Calculated properties

crystal  case  functional  remark  E_f per adsorbate at 0.8 nm⁻² (average, referenced to O2(g)) [eV]
adsorbed oxygen atoms on the Al/Cu-terminated η2-CuAl(001) surface, indexed with b < c < a  slab area 1.23 × 10⁻¹⁴ cm² per cell  rev-vdW-DF2  not checked against measurements  -3.71